MS-B86bl run on Ag2TcBr6 (R-3, rhombohedral), isolated sheet, 1 layer (remark: doubtful: it includes the strain energy of another functional's geometry) finished: formation energy per atom = -0.22 eV atom⁻¹
rVV10 run on Ge2Bi2S2Te3 (R3m, rhombohedral) finished: G_H = 15.20 GPa, polycrystalline Young's modulus (Hill) = 39.71 GPa, C11 = 63.05 GPa, C12 = 29.96 GPa